First-principles data

Ni2RhSc (No. 123); MS-B86bl; formation energy: -0.45 eV per atom
Al3GaIn2P6 (No. 21); DFT (PBEsol); formation energy: -0.42 eV per atom
CuScTe2 (No. 113); HSE06 hybrid DFT; formation energy: -0.96 eV per atom
CdPb4STe4 (No. 160); DFT (PBEsol); formation energy: -0.38 eV per atom
Sr3CaS4 (Cmmm); DFT-LDA; formation energy: -2.31 eV per atom
Al2In4NSb3As2 (No. 6); PBEsol+D3(BJ) (remark: doubtful: it includes the strain energy of another functional's geometry); formation energy: 0.02 eV per atom
KLi2As (R-3m); PET-OMAD-S+D3(BJ) (machine-learned potential); formation energy: -0.62 eV per atom
BiK3Se4 (No. 65); DFT (PBEsol); formation energy: -0.65 eV per atom
CdCu2GeTe2Se2 (No. 5); HSE06 hybrid DFT; formation energy: -0.38 eV per atom
PbNa2K2O4 (No. 12); MACE-MPA-0 (machine-learned potential); formation energy: -1.36 eV per atom
SrNa2O2 (No. 164); mBEEF; formation energy: -2.03 eV per atom
Sc3S4 (No. 12); DFT (PBEsol); formation energy: -2.05 eV per atom
Nb6TaTi (No. 38); HSE06 hybrid DFT; formation energy: 0.02 eV per atom
AgLiRuSc3 (No. 139); PET-OMat-S (machine-learned potential); formation energy: -0.30 eV per atom
Ta3Mo5 (Fmmm); WC; formation energy: -0.11 eV per atom
GaAuV4 (No. 65); r2SCAN meta-GGA; formation energy: -0.09 eV per atom
Au5Si (P-62m); r2SCAN meta-GGA; formation energy: 0.14 eV per atom
ceria (CeO2) (Fm-3m); r2SCAN meta-GGA; formation energy: -3.72 eV per atom; vs observed: formation enthalpy = -1089.9 kJ/mol (298 K)
MoTi4HfN6 (No. 123); r2SCAN+SOC (remark: doubtful: it includes the strain energy of another functional's geometry); formation energy: -1.62 eV per atom
NbTa2Mo (F-43m); SCAN+rVV10; formation energy: -0.07 eV per atom
CsC2O2 (No. 12); AM05 (remark: doubtful: it includes the strain energy of another functional's geometry); formation energy: -1.06 eV per atom
ordered CdS0.25Te0.75 (No. 121); HSE06 hybrid DFT; formation energy: -0.63 eV per atom
Ga4PBiSb2 (R3m); PET-MAD-S 1.6 (machine-learned potential); formation energy: -0.18 eV per atom
RbK2YI6 (R-3); r2SCAN meta-GGA; formation energy: -1.82 eV per atom
Al3GaInSb5 (No. 44); rVV10 (remark: doubtful: it includes the strain energy of another functional's geometry); formation energy: -0.12 eV per atom
L12 Pd3Mn; HSE06 hybrid DFT; formation energy: -0.52 eV per atom
BaGe2Sn3 (No. 191); HSE06 hybrid DFT (remark: doubtful: it includes the strain energy of another functional's geometry); formation energy: -0.07 eV per atom
RhCaN (No. 123); DFT (PBEsol); formation energy: -0.67 eV per atom
PbRhZrLi (No. 216); rMS-RPBEl; formation energy: -0.58 eV per atom
Cu4Zn3Al (I4/mmm); WC; formation energy: -0.22 eV per atom
Pb5SiC2 (No. 160); DFT (PBEsol); formation energy: 0.95 eV per atom
RhIrBaP2 (No. 119); r2SCAN meta-GGA; formation energy: -1.05 eV per atom